DFT results

compound, system, theory, remark, result
bare Cu(111), "surface Cu atom (bonded to 9 Cu, and to Zn of the adsorbate; 0.1 Å above the adsorbate-free surface's top heavy atom; one of 2 alike) beside intact adsorbed ZnEt2, coverage 0.67 per nm²", PBEsol ΔSCF on r2SCAN+rVV10 geometries, "its lab check passed, but had no case like this; at best metastable, as a reacted form is lower", "Cu 2p3/2 core-level binding energy (CLBE, Fermi-level reference, aligned to one measured peak) 932.68 eV; ΔBE(Cu 2p3/2) vs. the substrate peak -0.13 eV"
bare Cu2O(111), "surface Cu atom (bonded to O, and to Cl of the adsorbate; 0.7 Å below the adsorbate-free surface's top heavy atom) beside reacted SiMe3Cl (split into C3H9Si (on Cu and O) and Cl (on Cu)), coverage 0.81 per nm²", PBEsol ΔSCF on r2SCAN+rVV10 geometries, "its lab check passed, but had no case like this; another termination may be more stable; the surface is metastable, as it has a lower form; includes a rearrangement of the slab; its calibration, in a metal, may not carry over; other products may be lower; less sure for a transition metal in a compound", "E_B(Cu 2p3/2) (adsorbate-free surface E_vac = 0, calibrated to one experimental line) 937.66 eV"